Calculated properties

Task: estimate the MACE-MPA-0 (machine-learned potential) result for CuAgTi3TeP6O24 (R3) (remark: doubtful: the cell and its end members may not have kept one structure).
Answer: mixing energy relative to Cu2Ti3TeP6O24 and Ag2Ti3TeP6O24 in the R3 structure 2.292 meV/atom